crystal & space group & system & theory & remark & result \\
\hline
trigonal Co2Cu2AlIn & P3m1, No. 156 & 1/1 SL & SCAN & - & N(E) within ~0.4 eV of EF 0.468 states/eV per atom; spin polarisation of the electronic states near the Fermi level -26.34 %; largest local spin magnetic moment μ_spin 1.743 μ_B \\
orthorhombic VGeSi & F222, No. 22 & - & optB88-vdW & - & N(E) within ~0.4 eV of EF 0.568 states/eV per atom \\
orthorhombic AuCuSn2 & Pmma, No. 51 & - & PBE & - & N(E) within ~0.4 eV of EF 0.372 states/eV per atom \\
orthorhombic AlAg & Pmma, No. 51 & 1/1 SL & PBEsol & - & N(E) within ~0.4 eV of EF 0.269 states/eV per atom \\
monoclinic PbGePAs & Cm, No. 8 & - & revPBE+D3(BJ) & doubtful & N(E) within ~0.4 eV of EF 0.393 states/eV per atom \\
orthorhombic MnFeCo2Pd2Ni2 & Pmmm, No. 47 & 1/1 SL & r2SCAN+rVV10 & - & N(E) within ~0.4 eV of EF 0.647 states/eV per atom; spin polarisation of the electronic states near the Fermi level -56.67 %; largest local spin magnetic moment μ_spin 3.672 μ_B \\
hexagonal Ta3Ti3BSi2 & P-62m, No. 189 & 1/1 SL & PBE & doubtful & N(E) within ~0.4 eV of EF 0.673 states/eV per atom \\
monoclinic ZrTiSiGe & Pm, No. 6 & 1/1 SL & PW91 & - & N(E) within ~0.4 eV of EF 0.391 states/eV per atom \\